First-principles data

Compound; Symmetry; Theory; Shear modulus [GPa]; Young's modulus [GPa]
tetragonal MgZr2Cu; P4/mmm; r2SCAN; 36; 94
rhombohedral CdAlSbTe; R3m; r2SCAN+rVV10; 22; 58
hexagonal Sc2BiSe; P6_3/mmc; r2SCAN; 46; 114
orthorhombic LaRhHg2; Cmcm; r2SCAN; 25; 69
monoclinic Ni(NO3)2·2H2O; P2_1/c; r2SCAN+U+rVV10; 21; 53
orthorhombic Cs3IO5; Cmcm; r2SCAN; 14; 36
tetragonal SrSe3; P-42_1m; r2SCAN; 22; 55
triclinic Hg8Zn3MnTe12; P1; r2SCAN+rVV10; 16; 42
hexagonal ScFe6Ge6; P6/mmm; r2SCAN; 87; 213
MnTi3Se6; R-3; r2SCAN+rVV10; 40; 96
hexagonal Ti2Ge; P6_3/mmc; r2SCAN+rVV10; 86; 213
cubic Mo6GaGe; Pm-3; r2SCAN; 129; 331